Calculated properties

[r²SCAN] tetragonal NbMo2 (space group I4/mmm, #139): electronic density of states at the Fermi level N(EF) = 0.45 per eV per atom